## GaAlS₃ [Cmc2₁], 2D form, 1 monolayer
TASK results
effective mass of electrons: 0.32 mₑ

## CuIrS₂ [P2₁/m]
LDA+U results
effective mass of electrons: 0.33 mₑ

## NaGaSe2 [I-42d]
DFT-HSE06 results
effective mass of electrons: 0.23 mₑ

## BaAu₂SnS₄ [I222]
HISS results
effective mass of electrons: 0.38 mₑ

## Cd₄HgSeTe₄ [I-4]
DFT-r2SCAN results
effective mass of electrons: 0.07 mₑ

## Pb₅S₄Te [Immm]
DFT-r2SCAN results
remark: doubtful
effective mass of electrons: 0.18 mₑ

## In₂SeS [P2/m]
DFT-PBEsol results
remark: doubtful
effective mass of electrons: 0.19 mₑ

## Mg₂Cd₂SeTe₃ [Amm2]
DFT-PBEsol results
effective mass of electrons: 0.12 mₑ

## Hf₂Pt₂S₃Se₅ [Cm]
rVV10 results
remark: doubtful
effective mass of electrons: 0.32 mₑ

## Cs₂ThBr₆ [Fm-3m]
DFT-PBEsol results
remark: doubtful
effective mass of electrons: 8.46 mₑ

## LaYNi2O5 [Pm]
DFT-PBEsol results
effective mass of electrons: 1.75 mₑ

## Tl₂CdGeS₄ [I-42m]
DFT (LDA) results
effective mass of electrons: 0.40 mₑ

## SrHOI [P63mc]
r2SCAN+D4 results
effective mass of electrons: 0.36 mₑ

## Pb₃CdSnTe₅ [Cm]
DFT-PBEsol results
remark: doubtful: it relaxed to a cell whose proportions differ from the given one's by over 8%
effective mass of electrons: 0.12 mₑ

## ZnTiO₃ [Cmc2₁]
HISS results
remark: doubtful
effective mass of electrons: 2.17 mₑ

## ScPS4 [P-1]
HSE06+D3 results
effective mass of electrons: 1.01 mₑ

## RhPoBr [C2/m]
r2SCAN+D3(BJ) results
effective mass of electrons: 0.35 mₑ

## CoPTe [P2₁3]
r2SCAN+rVV10 results
effective mass of electrons: 2.61 mₑ

## MoSSe [Pnnm], 2D form, 2L
rVV10 results
remark: doubtful
effective mass of electrons: 0.85 mₑ

## MnRhCl₆ [C2], 2D form, 1 monolayer
rev-vdW-DF2 results
remark: doubtful: the gap is so narrow that the bands may be inverted
effective mass of electrons: 5.74 mₑ

## CuAg₃Hg₂Si₂S₈ [P1]
DFT-PBEsol results
effective mass of electrons: 0.14 mₑ

## W₃Se₄STe [Cm]
r2SCAN+D3(BJ) results
remark: doubtful
effective mass of electrons: 0.51 mₑ

## InGa₄P₂As₃ [I-4m2]
HISS results
effective mass of electrons: 0.09 mₑ

## Tl₂HgSe₂ [Pbam]
GLLB-SC results
effective mass of electrons: 0.29 mₑ

## In2TeS4 [C2/m]
r2SCAN+D3(BJ) results
effective mass of electrons: 0.34 mₑ

## CdHgV₂O₆ [P1]
r2SCAN+D3(BJ) results
effective mass of electrons: 0.80 mₑ

## NbSe₂Cl₂ [P-1], 2D form, 1 monolayer
GLLB-SC results
effective mass of electrons: 1.35 mₑ

## AgCuAl₂Te₄ [I-42m]
DFT-r2SCAN results
effective mass of electrons: 0.14 mₑ

## Ba4Zn2BiSb3 [Cm]
DFT-r2SCAN results
effective mass of electrons: 0.16 mₑ

## HfZr3S8 [Cm]
rev-vdW-DF2 results
remark: doubtful
effective mass of electrons: 0.69 mₑ

## Sn2Ge6Se6TeS [Imm2]
DFT-r2SCAN results
effective mass of electrons: 0.26 mₑ

## FrAgSnCl₂F₄ [C2]
HISS results
effective mass of electrons: 0.55 mₑ